Computed values

Within r2SCAN+rVV10, triclinic AuSbO (P$\bar{1}$, #2) is found to have an energy of formation of -0.75 eV per atom.
orthorhombic NbTaIrO$_{7}$ (Pna2$_{1}$, #33) was studied in r2SCAN+rVV10, where its energy of formation equals -2.36 eV per atom.
trigonal Ga$_{2}$ZnAs$_{2}$ (P$\bar{3}$m1, #164) was studied in r2SCAN+rVV10, where its energy of formation equals -0.31 eV per atom.
KBi2VO6 (Cc) was studied in r2SCAN+rVV10, where its energy of formation equals -1.97 eV per atom.
tetragonal Nd$_{3}$Pr (I4/mmm, #139) was studied in r2SCAN meta-GGA, where its energy of formation equals 0.01 eV per atom.
Within r2SCAN meta-GGA, tetragonal Ir$_{2}$W$_{5}$Ti$_{3}$ (P4/mmm, #123) is found to have an energy of formation of -0.42 eV per atom.
monoclinic Ir$_{4}$B (Pm, #6) was studied in r2SCAN meta-GGA, where its energy of formation equals 0.09 eV per atom.
Within r2SCAN meta-GGA, monoclinic Zr$_{2}$Ba$_{5}$P$_{3}$ (P2/m, #10) is found to have an energy of formation of -0.89 eV per atom.